formula	space group	theory	elastic constant C44 [GPa]	highest zone-centre vibration of the computed cell [cm⁻¹]	Poisson's ratio (Hill average)	longitudinal speed of sound in a polycrystal [km/s]	transverse speed of sound in a polycrystal [km/s]	elastic Debye temperature [K]
CaCoSn	P4/nmm	MACE-MPA-0 (machine-learned potential)	19.60	208.8	0.263	3.819	2.166	254.3